Computed values

bcc tungsten, (311) face, slab thickness = 5.8 Å; PBE; mean distance to the nearest neighbour: 2.602 Å; distance between the film's outermost nuclei: 4.885 Å; shortest distance between two atoms: 2.577 Å
anatase hafnium dioxide, (001) face, slab thickness = 10.5 Å; PBEsol; mean distance to the nearest neighbour: 2.057 Å; distance between the film's outermost nuclei: 8.867 Å; shortest distance between two atoms: 2.050 Å
scheelite-type yttrium orthovanadate, (001) face, slab thickness = 11.1 Å; r2SCAN; mean distance to the nearest neighbour: 1.817 Å; distance between the film's outermost nuclei: 10.18 Å; shortest distance between two atoms: 1.697 Å
β-gallium(II) selenide (P6_3/mmc), 2D form, 1 ML; PBE+D3(BJ); mean distance to the nearest neighbour: 2.469 Å; height between the outermost atoms: 4.834 Å; lattice constant a: 3.777 Å
ordered K0.8Na0.2Cl (I4/m), (001) face, slab thickness = 6.1 Å; PBEsol; mean distance to the nearest neighbour: 2.935 Å; distance between the film's outermost nuclei: 3.068 Å; shortest distance between two atoms: 2.784 Å
hexagonal tungsten disilicide, (0001) face, slab thickness = 11.1 Å; PBE; mean distance to the nearest neighbour: 2.505 Å; distance between the film's outermost nuclei: 8.999 Å; shortest distance between two atoms: 2.439 Å
InBAs2 (R3m), (11-20) face, slab thickness = 7.5 Å; LDA; mean distance to the nearest neighbour: 2.176 Å; distance between the film's outermost nuclei: 6.811 Å; shortest distance between two atoms: 2.016 Å
YSc4N5 (I4/m), (001) face, slab thickness = 6.8 Å; r2SCAN; mean distance to the nearest neighbour: 2.221 Å; distance between the film's outermost nuclei: 4.769 Å; shortest distance between two atoms: 2.192 Å
triiron silicide (Fm-3m), (110) face, slab thickness = 7.8 Å; PBEsol; mean distance to the nearest neighbour: 2.393 Å; distance between the film's outermost nuclei: 5.999 Å; shortest distance between two atoms: 2.381 Å
ZrTaMo (Cmmm), (010) face, slab thickness = 6.9 Å; PBE; mean distance to the nearest neighbour: 2.706 Å; distance between the film's outermost nuclei: 4.527 Å; shortest distance between two atoms: 2.611 Å
Hf3Se5S (P31m), 2D form, 1 ML; r2SCAN+D3(BJ); mean distance to the nearest neighbour: 2.606 Å; height between the outermost atoms: 3.131 Å; lattice constant a: 6.460 Å
BAlAsSb (R3m), (11-20) surface, 5.8 Å film; PBE; mean distance to the nearest neighbour: 2.212 Å; distance between the film's outermost nuclei: 4.508 Å; shortest distance between two atoms: 2.032 Å